{"compound": "diamond-cubic Ge", "space_group": "Fd-3m", "system": "C on Ge's site next to interstitial F, at the measured lattice, charge +1", "method": "DFT (r2SCAN)", "remark": "such values missed their lab check; one k-point can split like atoms by about 0.3 eV", "initial-state Ge 2p core-level binding-energy shift relative to the perfect crystal, averaged over 2 atoms 3.9 Å from the defect center [eV]": 0.14, "initial-state Ge 2p core-level binding-energy shift relative to the perfect crystal, averaged over 2 atoms 4.6 Å from the defect center [eV]": 0.19, "initial-state shift in Ge 2p core-electron binding energy (ΔCEBE) from its perfect-crystal value, for a single atom 5.0 Å from the defect center [eV]": 0.20, "initial-state shift in Ge 2p core-electron binding energy (ΔCEBE) from its perfect-crystal value, for a single atom 5.2 Å from the defect center [eV]": 0.30}